## CaO8P2Ti [C2/m]
r2SCAN results
elastic constant (C11): 131 GPa
elastic constant (C12): 63.3 GPa
elastic constant (C13): 32.3 GPa
elastic constant (C22): 258 GPa
elastic constant (C23): 60.1 GPa
elastic constant (C33): 121 GPa